Within PET-MAD-S 1.6 (machine-learned potential), Hg2CdSTe2 (space group I-4m2) is found to have an arithmetic mean of the Voigt and Reuss shear moduli of 6.91 GPa, an E_VRH of 19.69 GPa, a stiffness matrix element C11 of 65.91 GPa, a stiffness matrix element C12 of 25.24 GPa, a stiffness matrix element C13 of 38.14 GPa and a stiffness matrix element C33 of 52.66 GPa.